Formula, Symmetry, Theory, Shear modulus [GPa], Young's modulus [GPa], Poisson ratio, Density [g/cm³], Hydrostatic bulk modulus [GPa], Universal anisotropy index
Ba2AuAl7, P4mm, r²SCAN, 36.2, 90.5, 0.25, 4.72, 60.2, 0.30
Sr3CaNi2W2O12, P1, r2SCAN+U, 73.6, 191, 0.29, 6.71, 154, 0.08